Calculated properties

- HfO2 (#29), N replacing O next to Si replacing Hf, charge +3, at a 3-fold site of O, C1 symmetry: HSE06 at r²SCAN's lattice average N–O bond length over 2 bonds to the defect N 1.440 angstrom, average Si–O bond length over 2 bonds to the defect Si 1.699 angstrom